DFT results

hybrid DFT (HSE06) run on RbInO2 in R-3m finished: calculated energy band gap = 3.62 eV